Relaxed structures from a DFT study of interstitial O near the interface of Al2O3 on cation-terminated In0.5Ga0.5As(001)

They can include metastable forms and reference structures, such as a clean host or a free molecule. Learned potentials proposed many of the starting structures, and made any amorphous part.

A periodic cell (Al58As48Ga28H2In28O99, charge +2), relaxed in r2SCAN:
263
Lattice="11.849 0 0 0 11.7451 0 0.4268 0.5867 31.418" pbc="T T T"
In 5.353 0.721 0.084
Ga 9.096 3.133 0.105
In 11.566 6.339 0.179
O 8.601 10.59 0.326
Ga 2.472 3.344 0.547
Ga 8.914 8.75 0.921
Ga 2.918 9.173 0.863
As 4.318 4.752 1.438
As 9.974 11.308 1.352
As 7.4 1.831 1.459
As 10.206 4.685 1.68
As 1.539 7.423 1.738
As 7.286 7.295 1.829
As 1.499 1.591 1.944
As 4.423 10.722 1.884
O 10.245 9.664 2.038
In 5.816 3.255 3.054
Ga 8.65 0.525 3.195
In 11.744 3.22 3.237
Ga 3.004 6.07 3.172
Ga 8.796 5.987 3.284
In 11.844 8.857 3.293
In 5.876 9.056 3.271
Ga 2.976 0.252 3.387
As 1.628 4.615 4.634
As 7.569 10.529 4.602
As 4.371 1.766 4.693
As 10.135 1.784 4.7
As 7.406 4.573 4.699
As 10.177 7.487 4.711
As 4.255 7.585 4.672
As 1.495 10.509 4.679
In 5.949 0.228 6.137
In 11.769 0.275 6.152
Ga 2.974 3.187 6.164
Ga 8.807 3.191 6.219
In 5.891 6.14 6.164
In 11.868 6.072 6.164
Ga 2.88 9.047 6.163
Ga 8.892 9.064 6.152
As 1.578 1.725 7.587
As 10.234 4.637 7.622
As 4.316 4.657 7.624
As 1.573 7.577 7.634
As 7.503 7.62 7.601
As 4.302 10.517 7.57
As 10.233 10.518 7.623
As 7.499 1.689 7.661
Ga 8.888 0.236 9.122
Ga 2.957 0.254 9.061
In 5.919 3.202 9.121
In 11.845 3.177 9.115
Ga 2.967 6.12 9.095
Ga 8.898 6.15 9.073
In 5.896 9.074 9.1
In 11.833 9.06 9.115
As 4.321 1.715 10.544
As 1.588 4.687 10.548
As 7.551 4.689 10.543
As 1.596 10.545 10.535
As 10.271 1.691 10.577
As 4.345 7.555 10.56
As 10.264 7.566 10.571
As 7.524 10.516 10.563
In 5.982 0.305 12.03
Ga 2.966 3.219 11.988
Ga 8.932 3.226 12.011
Ga 2.949 9.037 11.968
Ga 8.893 9.031 12.027
In 11.882 0.245 12.085
In 5.989 6.143 12.081
In 11.881 6.136 12.095
As 4.344 10.499 13.352
As 1.606 1.817 13.479
As 7.577 1.81 13.482
As 4.361 4.64 13.472
As 10.311 4.628 13.546
As 1.619 7.643 13.542
As 10.259 10.471 13.488
As 7.603 7.583 13.575
Ga 3.038 0.279 14.745
Ga 8.959 0.299 14.884
Ga 3.022 6.124 14.926
In 5.955 9.153 14.898
In 5.929 3.199 15.013
In 11.902 3.223 15.118
Ga 8.982 6.064 15.068
In 11.77 8.998 15.069
As 1.584 10.704 16.2
As 4.482 1.457 16.33
As 7.447 10.768 16.306
As 4.481 7.561 16.368
As 10.35 1.576 16.494
As 7.615 4.542 16.526
As 1.76 4.71 16.486
As 10.362 7.431 16.679
Ga 2.9 9.069 17.395
Ga 8.761 9.124 17.496
Ga 3.089 2.919 17.63
In 6.414 6.466 17.791
In 0.437 0.501 18.014
Ga 8.873 2.828 18.001
O 1.535 8.014 18.145
In 6.103 0.402 18.287
In 0.504 6.202 18.303
O 7.38 8.181 18.391
O 1.64 2.134 18.584
O 7.865 1.505 18.941
O 4.369 3.344 18.939
H 9.649 3.722 19.006
O 2.841 10.039 19.075
O 8.779 10.175 19.123
O 3.423 6.043 19.505
O 4.372 0.72 19.611
Al 1.387 8.995 19.584
O 5.761 10.27 19.679
O 0.774 4.643 19.762
Al 4.627 4.853 19.778
O 6.122 5.842 19.791
Al 7.251 9.314 19.763
O 11.539 9.357 19.833
O 11.7 11.78 19.952
Al 1.2 2.975 20.07
Al 10.229 10.659 20.122
Al 4.073 10.8 20.136
O 11.849 6.985 20.473
Al 4.42 2.265 20.58
Al 8.063 1.497 20.76
O 11.524 2.517 20.835
O 6.326 2.229 20.927
O 2.324 8.336 20.94
Al 3.162 6.831 20.992
O 9.629 0.517 21.127
O 2.652 2.949 21.086
Al 0.528 5.537 21.243
O 7.257 8.236 21.207
Al 11.062 8.367 21.337
O 4.806 4.051 21.373
Al 6.266 6.734 21.351
O 9.651 9.577 21.426
O 8.625 3.121 21.516
Al 11.492 0.854 21.618
O 3.248 10.639 21.795
Al 10.358 3.305 21.949
Al 6.778 3.725 21.916
O 2.191 5.678 21.994
O 4.617 6.941 21.986
O 7.406 11.969 21.964
O 4.355 1.234 22.195
O 11.028 4.929 22.228
O 1.312 0.947 22.402
Al 3.146 4.099 22.425
O 6.994 5.474 22.372
O 9.962 7.423 22.478
Al 8.561 8.591 22.508
O 0.402 9.078 22.522
Al 2.223 9.262 22.457
Al 6.039 1.14 22.624
Al 9.046 11.533 22.824
Al 2.934 12.115 22.831
O 10.931 11.486 23.047
O 11.075 2.369 23.282
O 6.582 2.749 23.384
Al 10.354 6.048 23.472
O 1.697 3.765 23.617
O 2.956 8.112 23.623
O 4.244 4.755 23.707
O 8.633 10.007 23.693
Al 1.1 2.092 23.788
Al 3.911 6.579 23.796
Al 11.877 10.255 23.809
O 7.686 7.735 23.855
O 8.903 1.193 24.003
Al 7.318 6.042 24.058
O 1.863 10.351 24.064
O 9.021 5.23 24.258
O 6.214 0.526 24.416
O 2.873 1.266 24.394
O 11.831 6.381 24.433
Al 7.395 1.831 24.625
Al 1.284 5.143 24.716
O 5.395 6.852 24.711
Al 10.392 1.718 24.913
Al 2.477 8.996 25.078
Al 8.258 8.984 25.117
Al 5.135 4.585 25.224
O 11.097 9.589 25.243
O 12.174 1.512 25.26
O 6.88 4.804 25.259
O 2.733 5.97 25.252
O 6.449 9.59 25.408
O 9.54 7.633 25.575
Al 8.618 4.186 25.71
Al 11.472 7.794 25.673
O 10.311 3.395 25.805
Al 3.793 1.418 25.893
Al 5.488 8.197 25.867
Al 6.168 11.261 25.862
O 4.74 2.979 25.994
O 7.901 2.559 26.109
O 1.32 8.328 26.207
O 3.812 8.776 26.194
O 9.85 0.544 26.338
O 1.154 4.328 26.31
O 4.667 11.778 26.608
O 8.67 9.758 26.741
Al 10.372 10.536 26.7
Al 0.847 1.067 26.842
O 4.648 5.336 26.884
Al 2.751 5.106 27.002
O 11.198 6.595 27.026
O 12.187 11.191 27.034
Al 11.529 3.695 27.062
Al 9.432 6.719 27.065
O 6.648 7.546 27.101
O 2.51 1.464 27.171
O 7.046 12.059 27.237
O 8.792 5.101 27.258
Al 8.537 1.293 27.386
Al 2.691 8.106 27.558
Al 5 3.632 27.743
O 11.706 2.126 27.895
O 2.038 6.45 27.956
Al 5.685 6.354 28.087
Al 7.703 8.947 28.096
O 3.255 3.802 28.236
O 10.878 9.523 28.275
Al 12.219 6.233 28.366
O 4.248 7.573 28.384
Al 5.562 11.993 28.393
O 5.077 2.062 28.544
O 8.967 2.7 28.536
O 6.369 4.624 28.492
O 8.93 7.551 28.486
O 6.084 9.803 28.489
Al 0.463 10.448 28.591
Al 8.123 4.24 28.688
O 11.838 4.538 28.667
O 2.051 9.552 28.651
Al 3.227 1.957 28.763
O 9.304 12.105 28.922
Al 10.611 1.513 29.184
O 3.844 11.911 29.262
Al 5.241 8.58 29.428
Al 10.092 8.473 29.485
O 11.598 7.22 29.613
O 6.258 7.141 29.721
O 8.481 9.558 29.688
O 11.874 11.851 29.654
Al 3.086 10.459 29.766
O 1.921 2.261 29.998
Al 0.697 3.579 29.987
Al 8.277 11.247 30.031
O 6.665 11.99 29.974
O 8.395 4.77 30.405
O 10.971 2.721 30.568
O 4.201 9.345 30.601
O 1.461 4.725 31.102
O 10.485 8.54 31.236
O 2.132 10.758 31.225
H 4.501 2.573 31.307
In 6.955 6.128 31.344
In 1.022 0.769 31.357

A periodic cell (Al58As48Ga28H2In28O99), relaxed in r2SCAN:
263
Lattice="11.849 0 0 0 11.7451 0 0.4268 0.5867 31.418" pbc="T T T"
In 0.447 0.085 0.028
Ga 9.112 3.142 0.099
O 7.94 10.588 0.146
Ga 2.631 3.227 0.281
In 11.402 6.668 0.289
In 6.18 0.06 0.475
Ga 8.671 8.99 0.737
Ga 2.927 9.182 0.858
As 4.31 4.688 1.532
As 7.652 1.858 1.667
As 10.283 4.728 1.652
As 7.318 7.273 1.738
As 1.551 7.503 1.841
As 1.634 1.607 1.872
As 4.444 10.646 2.006
As 10.7 10.945 2.096
O 9.664 9.467 2.19
In 0.081 3.262 3.142
In 5.926 3.304 3.107
Ga 3.111 6.112 3.198
Ga 8.896 6.099 3.218
Ga 9.048 0.527 3.292
In 6.019 8.989 3.303
Ga 3.042 0.362 3.425
In 0.207 9.153 3.429
As 7.696 10.571 4.595
As 4.495 1.816 4.744
As 1.721 4.667 4.659
As 7.558 4.658 4.706
As 10.328 7.603 4.661
As 10.353 1.94 4.795
As 4.361 7.612 4.752
As 1.792 10.589 4.9
In 6.095 0.252 6.13
In 0.107 6.162 6.129
Ga 9 9.102 6.122
In 11.926 0.349 6.193
Ga 3.075 3.243 6.18
Ga 8.947 3.297 6.248
In 6.015 6.163 6.183
Ga 3.106 9.097 6.303
As 7.622 7.664 7.623
As 10.338 10.571 7.62
As 1.709 1.79 7.658
As 7.621 1.753 7.662
As 4.422 4.701 7.659
As 10.361 4.736 7.667
As 1.683 7.616 7.666
As 4.495 10.59 7.683
Ga 3.079 0.308 9.105
Ga 8.996 0.287 9.111
In 6.023 3.231 9.123
In 11.946 3.24 9.133
Ga 3.059 6.158 9.114
Ga 8.998 6.211 9.097
In 11.925 9.107 9.105
In 6.049 9.101 9.153
As 10.361 1.745 10.591
As 4.426 1.772 10.591
As 1.683 4.734 10.589
As 7.639 4.732 10.559
As 4.437 7.598 10.584
As 10.357 7.63 10.602
As 1.682 10.585 10.551
As 7.647 10.572 10.602
In 6.067 0.332 12.046
Ga 3.046 3.259 12.014
Ga 9.004 3.263 12.016
Ga 3.021 9.07 11.973
In 11.954 0.279 12.083
In 6.061 6.169 12.087
In 11.952 6.176 12.105
Ga 8.984 9.077 12.055
As 4.409 10.531 13.363
As 1.669 1.848 13.494
As 7.647 1.848 13.501
As 4.429 4.683 13.501
As 10.334 10.517 13.519
As 10.372 4.668 13.559
As 7.667 7.616 13.588
As 1.683 7.681 13.562
Ga 3.087 0.298 14.748
Ga 9.006 0.326 14.899
Ga 3.066 6.152 14.939
In 5.997 9.164 14.903
In 5.982 3.221 15.02
In 11.943 3.241 15.117
Ga 9.029 6.093 15.073
In 11.821 9.018 15.082
As 1.625 10.73 16.211
As 4.51 1.492 16.333
As 7.474 10.793 16.307
As 4.51 7.588 16.387
As 10.381 1.608 16.509
As 7.66 4.567 16.535
As 1.783 4.738 16.491
As 10.391 7.461 16.69
Ga 2.912 9.08 17.409
Ga 8.77 9.139 17.497
Ga 3.082 2.933 17.622
In 6.43 6.467 17.795
In 0.44 0.501 18.023
Ga 8.89 2.847 18.011
O 1.538 8.028 18.148
In 6.098 0.416 18.279
In 0.508 6.211 18.309
O 7.392 8.187 18.389
O 1.635 2.145 18.577
O 7.867 1.518 18.925
O 4.354 3.35 18.937
H 9.652 3.734 19.03
O 2.828 10.047 19.089
O 8.765 10.191 19.122
O 3.386 6.038 19.505
O 4.351 0.72 19.596
Al 1.372 9.009 19.585
O 5.745 10.27 19.671
O 0.749 4.643 19.763
Al 4.6 4.857 19.779
O 6.09 5.85 19.788
Al 7.24 9.32 19.759
O 11.519 9.353 19.829
O 11.687 11.779 19.956
Al 1.175 2.974 20.064
Al 10.215 10.662 20.124
Al 4.063 10.806 20.142
O 11.815 6.975 20.468
Al 4.399 2.265 20.568
Al 8.041 1.492 20.744
O 11.491 2.519 20.811
O 6.3 2.219 20.896
O 2.291 8.335 20.942
Al 3.124 6.828 20.992
O 9.605 0.51 21.112
O 2.625 2.944 21.08
Al 0.486 5.529 21.248
O 7.224 8.229 21.193
Al 11.033 8.357 21.331
O 4.779 4.042 21.367
Al 6.228 6.731 21.356
O 9.619 9.563 21.412
O 8.593 3.114 21.499
Al 11.454 0.864 21.631
O 3.226 10.629 21.798
Al 10.324 3.3 21.935
Al 6.737 3.706 21.906
O 7.373 11.938 21.911
O 2.153 5.674 21.99
O 4.579 6.94 21.981
O 4.331 1.216 22.166
O 10.986 4.923 22.231
O 1.282 0.934 22.381
Al 3.099 4.09 22.427
O 6.952 5.455 22.358
O 9.925 7.407 22.465
Al 8.524 8.569 22.491
O 0.368 9.064 22.514
Al 2.187 9.258 22.464
Al 6.012 1.102 22.599
Al 9.009 11.503 22.798
Al 2.905 12.116 22.812
O 10.892 11.455 23.03
O 11.042 2.325 23.237
O 6.543 2.71 23.356
Al 10.3 6.042 23.486
O 1.636 3.753 23.599
O 2.91 8.103 23.627
O 4.19 4.75 23.694
O 8.577 9.978 23.667
Al 1.075 2.067 23.786
Al 3.84 6.562 23.801
O 7.637 7.7 23.826
Al 11.834 10.231 23.81
O 8.861 1.181 23.939
Al 7.276 6.006 24.05
O 1.818 10.336 24.065
O 8.968 5.19 24.238
O 6.194 0.466 24.368
O 2.826 1.286 24.356
O 11.779 6.363 24.435
Al 7.354 1.783 24.595
Al 1.213 5.113 24.721
O 5.326 6.819 24.714
Al 10.342 1.679 24.884
Al 8.2 8.946 25.09
Al 2.426 8.982 25.09
O 12.12 1.458 25.227
Al 5.066 4.614 25.233
O 6.821 4.78 25.245
O 2.661 5.946 25.245
O 11.043 9.551 25.224
O 6.378 9.547 25.385
O 9.499 7.565 25.55
Al 8.56 4.14 25.698
Al 11.427 7.767 25.701
O 10.261 3.358 25.769
Al 6.099 11.226 25.843
Al 3.717 1.442 25.882
Al 5.421 8.161 25.883
O 4.658 3 25.963
O 7.851 2.518 26.066
O 1.268 8.31 26.207
O 3.753 8.751 26.207
O 9.772 0.493 26.254
O 1.066 4.298 26.3
O 4.593 11.785 26.536
O 8.609 9.701 26.691
Al 10.307 10.503 26.68
Al 0.765 1.045 26.833
O 4.559 5.339 26.889
Al 2.648 5.094 27.015
Al 9.398 6.64 27.045
O 11.163 6.556 27.05
O 12.121 11.168 27.038
O 2.421 1.476 27.124
Al 11.445 3.664 27.078
O 6.59 7.467 27.072
O 8.746 5.03 27.25
O 6.966 12.042 27.201
Al 8.482 1.261 27.349
Al 2.621 8.085 27.585
Al 4.884 3.642 27.733
O 11.572 2.067 27.857
O 1.944 6.44 27.973
Al 7.641 8.834 28.026
Al 5.618 6.318 28.107
O 3.134 3.797 28.21
O 10.838 9.443 28.185
Al 12.136 6.198 28.448
O 4.183 7.546 28.393
O 8.876 7.46 28.449
O 6.063 9.698 28.442
Al 5.445 12.081 28.363
O 4.943 2.072 28.471
O 8.844 2.645 28.525
O 6.292 4.595 28.467
Al 12.23 10.406 28.594
Al 8.038 4.193 28.707
O 11.772 4.487 28.681
O 1.977 9.515 28.673
Al 3.108 1.934 28.761
O 9.255 12.031 28.797
O 3.74 11.882 29.146
Al 10.557 1.419 29.205
Al 5.204 8.543 29.428
Al 10.014 8.458 29.426
O 8.442 9.492 29.525
O 6.191 7.083 29.733
O 11.474 7.194 29.673
O 11.751 11.76 29.686
Al 3.04 10.455 29.754
Al 8.114 11.16 29.796
O 6.554 12.015 29.845
O 1.732 2.106 29.907
Al 0.648 3.515 30.014
O 8.316 4.711 30.427
O 10.894 2.67 30.556
O 4.189 9.359 30.584
H 4.122 3.161 30.753
O 1.494 4.601 31.085
O 10.414 8.795 31.146
O 2.146 10.767 31.233
In 6.83 6.066 31.406

A periodic cell (Al58As48Ga28H2In28O99, charge -1, net moment 1 μB), relaxed in r2SCAN:
263
Lattice="11.849 0 0 0 11.7451 0 0.4268 0.5867 31.418" pbc="T T T"
Ga 9.107 3.082 0.001
In 0.496 0.086 0.097
O 7.916 10.622 0.125
Ga 2.686 3.309 0.28
In 11.42 6.711 0.267
In 6.134 0.044 0.473
Ga 2.966 9.185 0.88
Ga 9.002 9.302 0.852
As 10.384 4.607 1.477
As 4.396 4.764 1.522
As 7.669 1.836 1.608
As 7.587 7.437 1.647
As 1.568 7.487 1.817
As 1.712 1.666 1.855
As 10.566 10.805 1.908
As 4.483 10.599 2.067
In 5.949 3.271 3.063
Ga 9.05 0.461 3.222
In 0.07 3.217 3.181
Ga 3.089 6.093 3.211
In 0.174 9.18 3.325
Ga 3.063 0.349 3.431
In 6.134 8.883 3.41
Ga 8.55 6.534 3.721
As 7.653 10.711 4.585
As 4.487 1.838 4.736
As 7.554 4.535 4.722
As 1.713 4.633 4.66
As 4.27 7.608 4.73
As 10.501 7.625 4.736
As 10.36 1.851 4.76
O 7.471 7.695 4.778
As 1.718 10.605 4.846
Ga 8.681 8.838 5.892
In 6.115 6.279 6.094
In 6.078 0.316 6.163
Ga 3.084 3.249 6.203
Ga 8.964 3.218 6.236
In 0.184 6.126 6.199
In 11.865 0.279 6.261
Ga 3.03 9.087 6.25
As 1.699 1.766 7.644
As 4.449 4.761 7.604
As 10.201 10.488 7.563
As 4.465 10.571 7.643
As 7.628 1.755 7.715
As 10.351 4.711 7.661
As 1.68 7.641 7.723
As 7.609 7.616 7.796
Ga 3.071 0.29 9.092
Ga 9.036 0.252 9.105
In 11.945 3.222 9.125
In 5.998 3.273 9.095
Ga 3.079 6.147 9.108
In 11.853 9.157 9.073
Ga 9.014 6.17 9.171
In 6.01 9.118 9.185
As 1.667 10.569 10.545
As 10.359 1.74 10.605
As 4.427 1.77 10.57
As 1.684 4.724 10.582
As 7.631 4.698 10.599
As 4.421 7.593 10.612
As 10.38 7.624 10.629
As 7.641 10.579 10.617
In 6.062 0.342 12.04
Ga 3.044 3.245 11.999
Ga 9.003 3.239 12.035
Ga 2.998 9.062 11.977
In 11.956 0.271 12.076
In 6.061 6.168 12.094
In 11.968 6.165 12.11
Ga 8.97 9.062 12.051
As 4.401 10.531 13.356
As 1.669 1.839 13.494
As 7.643 1.834 13.522
As 4.422 4.674 13.5
As 10.328 10.509 13.516
As 10.372 4.663 13.565
As 7.664 7.609 13.604
As 1.682 7.67 13.582
Ga 3.082 0.289 14.746
Ga 9.002 0.31 14.902
Ga 3.067 6.14 14.942
In 5.985 9.161 14.895
In 5.975 3.216 15.018
In 11.942 3.232 15.109
Ga 9.027 6.083 15.074
In 11.809 9.009 15.077
As 1.618 10.719 16.209
As 4.503 1.487 16.333
As 7.466 10.78 16.31
As 4.506 7.583 16.389
As 10.378 1.601 16.508
As 7.653 4.558 16.538
As 1.778 4.728 16.493
As 10.384 7.454 16.695
Ga 2.904 9.07 17.407
Ga 8.761 9.128 17.497
Ga 3.074 2.926 17.619
In 6.423 6.46 17.792
In 0.434 0.495 18.013
Ga 8.887 2.843 18.005
O 1.534 8.015 18.152
In 6.091 0.411 18.268
In 0.492 6.202 18.298
O 7.387 8.176 18.395
O 1.631 2.135 18.581
O 7.863 1.511 18.919
O 4.346 3.342 18.939
H 9.65 3.723 19.032
O 2.818 10.039 19.09
O 8.755 10.183 19.123
O 3.381 6.03 19.506
O 4.344 0.711 19.594
Al 1.365 9 19.584
O 5.733 10.256 19.675
O 0.741 4.635 19.762
Al 4.594 4.85 19.778
O 6.083 5.842 19.789
Al 7.23 9.314 19.757
O 11.511 9.344 19.828
O 11.685 11.768 19.95
Al 1.169 2.968 20.062
Al 10.209 10.653 20.117
Al 4.054 10.798 20.139
O 11.809 6.97 20.47
Al 4.393 2.258 20.563
Al 8.036 1.484 20.734
O 11.487 2.51 20.814
O 6.294 2.212 20.887
O 2.284 8.33 20.943
Al 3.117 6.822 20.989
O 9.601 0.502 21.102
O 2.618 2.939 21.081
Al 0.479 5.522 21.246
O 7.216 8.222 21.192
Al 11.026 8.35 21.33
O 4.774 4.034 21.367
Al 6.219 6.724 21.355
O 9.613 9.558 21.411
O 8.588 3.105 21.494
Al 11.451 0.849 21.617
O 3.217 10.625 21.799
Al 10.317 3.291 21.936
Al 6.728 3.697 21.898
O 7.368 11.927 21.899
O 2.146 5.669 21.989
O 4.57 6.936 21.979
O 4.327 1.209 22.161
O 10.978 4.916 22.227
O 1.274 0.929 22.375
Al 3.091 4.084 22.427
O 6.946 5.446 22.352
O 9.915 7.398 22.461
Al 8.515 8.559 22.487
O 0.361 9.055 22.514
Al 2.179 9.254 22.465
Al 6.008 1.09 22.589
Al 9.008 11.487 22.785
Al 2.899 12.116 22.808
O 10.891 11.443 23.013
O 11.032 2.328 23.246
O 6.541 2.696 23.343
Al 10.291 6.034 23.483
O 1.624 3.748 23.596
O 2.9 8.1 23.629
O 4.177 4.747 23.693
O 8.569 9.968 23.66
Al 1.06 2.062 23.779
Al 3.822 6.557 23.798
O 7.627 7.688 23.822
Al 11.827 10.225 23.808
O 8.865 1.159 23.927
Al 7.277 5.993 24.043
O 1.808 10.329 24.068
O 8.962 5.177 24.232
O 2.821 1.286 24.349
O 11.767 6.359 24.433
O 6.195 12.198 24.356
Al 7.359 1.768 24.574
Al 1.195 5.104 24.72
O 5.305 6.813 24.712
Al 10.329 1.675 24.893
Al 8.189 8.938 25.084
Al 2.413 8.973 25.095
O 12.111 1.437 25.215
Al 5.053 4.63 25.236
O 6.809 4.78 25.24
O 2.638 5.943 25.239
O 11.034 9.548 25.22
O 6.367 9.541 25.372
O 9.489 7.562 25.548
Al 8.549 4.136 25.703
Al 11.413 7.762 25.705
O 10.256 3.352 25.785
Al 6.105 11.222 25.84
Al 3.72 1.447 25.873
Al 5.411 8.157 25.878
O 7.853 2.511 26.03
O 4.646 3.011 25.958
O 1.255 8.306 26.213
O 3.741 8.738 26.211
O 9.765 0.493 26.261
O 1.051 4.288 26.298
O 4.596 11.787 26.521
O 8.598 9.702 26.675
Al 10.296 10.5 26.676
Al 0.773 1.025 26.814
O 4.53 5.349 26.885
Al 2.627 5.09 27.014
O 11.147 6.546 27.048
O 12.126 11.153 27.038
O 2.42 1.47 27.11
Al 11.442 3.643 27.091
Al 9.382 6.648 27.051
O 6.575 7.466 27.066
O 8.711 5.048 27.24
O 6.972 12.04 27.197
Al 8.473 1.287 27.366
Al 2.617 8.071 27.595
Al 4.859 3.648 27.733
O 11.578 2.034 27.848
O 1.92 6.434 27.979
Al 7.628 8.845 28.019
Al 5.596 6.33 28.117
O 3.109 3.79 28.2
O 10.833 9.434 28.168
O 4.171 7.542 28.411
O 6.042 9.703 28.41
Al 5.441 12.078 28.354
O 4.927 2.071 28.457
O 8.692 2.669 28.507
O 6.242 4.62 28.472
Al 12.108 6.189 28.455
O 8.862 7.475 28.452
Al 0.398 10.362 28.581
Al 7.98 4.226 28.699
O 11.768 4.47 28.687
O 1.987 9.491 28.686
Al 3.099 1.922 28.753
O 9.285 12.061 28.815
O 3.728 11.873 29.129
Al 10.688 1.295 29.228
Al 9.991 8.489 29.436
Al 5.205 8.556 29.425
O 8.442 9.524 29.49
O 6.205 7.112 29.725
O 11.419 7.186 29.667
O 11.83 11.694 29.71
Al 3.04 10.454 29.771
Al 8.111 11.184 29.791
O 6.537 12.01 29.829
O 1.731 2.09 29.904
Al 0.659 3.501 30.019
O 8.33 4.748 30.395
O 10.921 2.597 30.515
O 4.204 9.371 30.587
H 4.118 3.239 30.695
O 1.502 4.613 31.073
O 10.503 8.898 31.128
O 2.172 10.767 31.261
In 6.971 6.195 31.413
